Simulation summary

crystal & system & functional & ionization potential (IP) [eV] \\
\hline
H$_2$Sr & film, in (111) orientation,, about 10 Å thick & RPBE & 3.94 \\